1. pristine Ir(111), ordered monolayer of the carboxylic acid C13H23F3O2 (R-COOH → RCOO* + ½ H2, R = 12,12,12-trifluorododecyl): rev-vdW-DF2 (remark: not checked against measurements; a thicker slab probably binds a little more strongly; a small difference, which magnifies errors) reaction energy per additional molecule as coverage goes from 3.14 to 3.93 nm⁻² (negative if favourable) -1.8 eV, reaction energy per additional molecule as coverage goes from 3.93 to 4.49 nm⁻² (negative if favourable) -2.0 eV